DD-PBE0 on HSE06 geometries run on β-trisilicon tetranitride [#176], substitutional As impurity at the Si site, charge 0, spin 1/2, about Cs symmetry, nucleus: N with 3 Si at 1.72 to 1.74 Å, 4.52 Å from the atom with the most spin, mean of 2 alike (remark: this charge is never the stable one) finished: ¹⁴N isotropic hyperfine coupling constant = 6.57 MHz, ¹⁴N anisotropic hyperfine constant b (A∥ = a + 2b) = 0.53 MHz, ¹⁴N quadrupole coupling constant e²qQ/h = -2.16 MHz, net unpaired spin inside the atomic Voronoi polyhedron = 0.012 electrons